{"compound": "the reaction Mo((CH3)3CN)2(N(CH3)2)2* → Mo((CH3)3CN)2(N(CH3)2)* + N(CH3)2* on Mo(110) precovered with 14.3 Zn per nm²", "system": "1.75 nm² cell", "method": "RPBE//rev-vdW-DF2", "remark": "DFT didn't follow the whole path; it binds differently on the clean surface", "coverage-induced shift of the transition-state energy from its clean-surface value, both relative to the gas phase [eV]": 1.90}
{"compound": "the reaction RhCl(CO)* → RhCl* + CO* on Rh(211) precovered with 15.0 O per nm²", "system": "1.07 nm² cell", "method": "r²SCAN+rVV10//rev-vdW-DF2", "remark": "the same calculation in rev-vdW-DF2 missed its lab check on clean surfaces' barriers; the search may have missed a lower arrangement of the layer; the slab's lower magnetic state isn't used; it binds differently on the clean surface", "coverage-induced shift of the transition-state energy from its clean-surface value, both relative to the gas phase [eV]": 3.97}